compound, system, functional, remark, result
N in the core of a Σ7 (0001) twist GB in hexagonal close-packed Ru, "interstitial impurity, 2.26 impurity atoms per nm²", PBEsol + Landauer transport, the same calculation in r2SCAN missed its lab check on pure metals' clean boundaries; the solute changed the boundary's structure; may not be converged, specific resistance added to the clean boundary's -0.034 fΩ m²; specific resistance 0.591 fΩ m²; mean electron reflection probability 49.8 %; Landauer conductance per area 0.8418 ×10¹⁵ S/m²
C at the Σ9 (221)[1-10] symmetric tilt grain boundary in fcc Ir, "interstitial impurity, 2.25 impurity atoms per nm²", r2SCAN + Landauer transport, this method missed its lab check on pure metals' clean boundaries; may not be converged, specific resistance added to the clean boundary's 0.069 fΩ m²; specific resistance 0.704 fΩ m²; mean electron reflection probability 58.0 %; Landauer conductance per area 0.8239 ×10¹⁵ S/m²
Ag at the Σ27 (115)[1-10] symmetric tilt grain boundary in fcc Cu, "substituting for Cu, 3.01 solute atoms per nm²", PBEsol + Landauer transport, the same calculation in r2SCAN missed its lab check on pure metals' clean boundaries; may depend on the cell's size; may not be converged, specific resistance added to the clean boundary's 0.014 fΩ m²; specific resistance 0.136 fΩ m²; mean electron reflection probability 13.3 %; Landauer conductance per area 0.9816 ×10¹⁵ S/m²
Ti at the Σ5 (210)[001] symmetric tilt grain boundary in fcc Rh, "substituting for Rh, 1.24 solute atoms per nm²", PBEsol + Landauer transport, the same calculation in r2SCAN missed its lab check on pure metals' clean boundaries; may not be converged, specific resistance added to the clean boundary's 0.060 fΩ m²; specific resistance 0.377 fΩ m²; mean electron reflection probability 46.9 %; Landauer conductance per area 1.243 ×10¹⁵ S/m²
Al substituting for Co at the Σ11 (113)[1-10] symmetric tilt grain boundary in fluorite CoSi2, 1.07 solute atoms per nm², LAK + Landauer transport, the same calculation in r2SCAN missed its lab check on pure metals' clean boundaries; may not be converged, specific resistance added to the clean boundary's 0.41 fΩ m²; specific resistance 2.47 fΩ m²; mean electron reflection probability 66.2 %; Landauer conductance per area 0.2681 ×10¹⁵ S/m²
"nitrogen incorporated interstitially at a Σ = 5 symmetric tilt boundary ((210) boundary plane, [001] rotation axis) in RuAl with the CsCl structure", areal solute density 2.51 atoms/nm², PBEsol + Landauer transport, the same calculation in r2SCAN missed its lab check on pure metals' clean boundaries; may not be converged, specific resistance added to the clean boundary's 0.53 fΩ m²; specific resistance 2.22 fΩ m²; mean electron reflection probability 74.9 %; Landauer conductance per area 0.3366 ×10¹⁵ S/m²
Ta substituting for Ni at the Σ3 (112)[1-10] symmetric tilt grain boundary in CsCl-type NiAl, 2.49 solute atoms per nm², PBEsol + Landauer transport, the same calculation in r2SCAN missed its lab check on pure metals' clean boundaries; may not be converged, specific resistance added to the clean boundary's 0.431 fΩ m²; specific resistance 0.712 fΩ m²; mean electron reflection probability 42.7 %; Landauer conductance per area 0.6005 ×10¹⁵ S/m²
"N at a symmetric tilt GB (Σ11, GB plane (332), rotation axis [1-10]) in Mo (bcc)", "interstitial impurity, 1.07 impurity atoms per nm²", LAK + Landauer transport, the same calculation in r2SCAN missed its lab check on pure metals' clean boundaries; may not be converged, specific resistance added to the clean boundary's 0.023 fΩ m²; specific resistance 0.980 fΩ m²; mean electron reflection probability 53.2 %; Landauer conductance per area 0.5421 ×10¹⁵ S/m²
C_i at the Σ5(210)[001] STGB in L1_2 Al3Sc, areal solute density 2.68 atoms/nm², PBEsol + Landauer transport, the same calculation in r2SCAN missed its lab check on pure metals' clean boundaries, specific resistance added to the clean boundary's 0.85 fΩ m²; specific resistance 2.33 fΩ m²; mean electron reflection probability 57.4 %; Landauer conductance per area 0.2462 ×10¹⁵ S/m²
C_i at the asymmetric 31° (-5 -3 4)/(-3 2 1) GB in θ-CuAl2, "MLIP stability rank 13/95 (rank 1 most stable), solute coverage 0.91 atoms/nm²", r2SCAN + Landauer transport, this method missed its lab check on pure metals' clean boundaries, specific resistance added to the clean boundary's 0.067 fΩ m²; specific resistance 1.07 fΩ m²; mean electron reflection probability (incident from the (-5 -3 4) grain) 51.0 %; mean electron reflection probability (incident from the (-3 2 1) grain) 49.5 %; Landauer conductance per area 0.4713 ×10¹⁵ S/m²
Si in place of Ti at the (131) twin boundary in C54-phase TiSi2, "1.37 solute atoms per square nanometre, a-axis shortest, c-axis longest", LAK + Landauer transport, the same calculation in r2SCAN missed its lab check on pure metals' clean boundaries; may not be converged, specific resistance added to the clean boundary's -0.13 fΩ m²; specific resistance 1.78 fΩ m²; mean electron reflection probability 52.8 %; Landauer conductance per area 0.2966 ×10¹⁵ S/m²
NiSi (MnP-type) (110) twin GB with F interstitials, areal solute density 1.47 atoms/nm², r2SCAN + Landauer transport, this method missed its lab check on pure metals' clean boundaries, specific resistance added to the clean boundary's 0.45 fΩ m²; specific resistance 1.62 fΩ m²; mean electron reflection probability 49.5 %; Landauer conductance per area 0.3056 ×10¹⁵ S/m²
chlorine replacing silicon at a (112)[1-10] symmetrical tilt boundary in C11b MoSi2, areal solute density 1.22 atoms/nm², r2SCAN + Landauer transport, "this method missed its lab check on pure metals' clean boundaries; may not be converged; sensitive to the cell, as the crystal has few channels", specific resistance added to the clean boundary's 2.4 fΩ m²; specific resistance 17.3 fΩ m²; mean electron reflection probability 69.2 %; Landauer conductance per area 0.04003 ×10¹⁵ S/m²